RPBE ΔSCF on r²SCAN+rVV10 geometries run on clean (110) surface of molybdenum, surface Mo atom (bonded to 10 Mo, and to 2 C and Ru of the adsorbate; 0.1 Å below the adsorbate-free surface's top heavy atom) beside intact adsorbed tricarbonyl(2,3-dimethylbutadiene)ruthenium, surface concentration Γ = 0.89 nm⁻² (remark: its lab check passed, but had no case like this; at best metastable, as a reacted form is lower) finished: Mo 3d5/2 core-level binding energy relative to EF (calibrated against one experimental peak) = 227.47 eV, Mo 3d5/2 binding energy shift relative to the substrate peak = -0.42 eV